Simulation summary

1. additional H atom in a-Ti60Ni40, mean over cells: r2SCAN (remark: this method missed its lab check on diffusion barriers; a learned potential made the glass) zero-point correction to the solution energy at the most stable site (from H2 gas) 0.09 eV, zero-point correction to the activation energy of permeation (from H2 gas) 0.03 eV, zero-point correction to the activation energy of diffusion -0.06 eV
2. additional H atom in a-Cu50Zr50, mean over cells: r2SCAN (remark: this method missed its lab check on diffusion barriers; a learned potential made the glass) zero-point correction to the solution energy at the most stable site (from H2 gas) 0.08 eV, zero-point correction to the activation energy of permeation (from H2 gas) 0.04 eV, zero-point correction to the activation energy of diffusion -0.04 eV
3. an extra O atom in amorphous Mo2C, mean over cells: r2SCAN (remark: not checked against measurements; a learned potential made the glass) zero-point correction to the solution energy at the most stable site (from triplet O2 gas) 0.04 eV, zero-point correction to the activation energy of permeation (from triplet O2 gas) 0.02 eV, zero-point correction to the activation energy of diffusion -0.02 eV